Simulation summary

Compound; Space group; System; Theory; Remark; Result
diamond cubic Si; Fd-3m; interstitial Ge, charge +1, spin 1/2, about C3v symmetry, nucleus: Si with 4 Si at 2.35 to 2.36 Å, 5.76 Å from the atom with the most spin, mean of 3 alike; r2SCAN on HSE06 geometries; "this charge is never the stable one; probably depends on the cell's size"; net spin within the atom's Voronoi cell 0.004 electrons
4H-CSi; P6_3mc; Mn_Si, 4H polytype, charge +1, spin 1, on the hexagonal site of Si, about C3v symmetry, nucleus: Si with 4 C at 1.87 to 1.90 Å, 3.11 Å from the atom with the most spin, mean of 3 alike; DD-PBE0 on HSE06 geometries; may be spin-contaminated; net spin within the atom's Voronoi cell 0.009 electrons
monoclinic HfO2; P2_1/c; N_i, charge +2, spin 1/2, about C1 symmetry, nucleus: Hf with 7 O at 2.02 to 2.24 Å and 1 N at 2.59 Å, 2.59 Å from the atom with the most spin; r2SCAN on HSE06 geometries; -; net spin within the atom's Voronoi cell 0.001 electrons
β-Si3N4; P63/m; B on Si's site next to P on Si's site, charge +1, spin 1/2, about C1 symmetry, nucleus: B with 4 N at 1.56 to 1.71 Å, part of the defect, 1.71 Å from the atom with the most spin; HSE06; -; "net spin within the atom's Voronoi cell -0.011 electrons; integrated s spin density inside the atomic PAW sphere -0.003 electrons; p contribution to the site's PAW-sphere spin magnetisation -0.012 electrons"